Q: What does r2SCAN+rVV10 give for a full inhibitor layer of (diethylamino)trimethylsilane (bound by SiMe3(NEt2) → C4H10N* + SiC3H9*) on bare Mo(110) (1.54 nm² cell, 1.3 molecules per nm²)?
A: The mean length of the N-Mo bonds to the surface is 2.22 Å, the mean Bader charge of a molecule's largest adsorbed fragment is -0.61 e and the change in the cell's dipole moment from the uninhibited surface (positive if its positive end points outward) is 1.32 e Å.